With PBEsol, we obtain for Al3PAs2 (I-4m2) a bulk modulus of 77 GPa.

Calculations on ordered Hf0.5Zr0.5N (P4/mmm) with vdW-DF yield a bulk modulus of 236 GPa.

Calculations on Ba2TiO4 (I4/mmm) with PBEsol yield a bulk modulus of 115 GPa.

Calculations on YScAlN3 (P3m1) with LDA yield a bulk modulus of 215 GPa.

With SevenNet-l3i5 (machine-learned potential), we obtain for CdSc2Te4 (I-4) a bulk modulus of 21 GPa.

Calculations on Au5Sb (R32) with PW91 yield a bulk modulus of 136 GPa.

With PW91, we obtain for ordered Na0.75Li0.25I (P-43m) a bulk modulus of 11 GPa.

With rev-vdW-DF2, we obtain for α-quartz silica (P3121) a bulk modulus of 46 GPa. As measured, it has a bulk modulus of 36.5 GPa (quartz).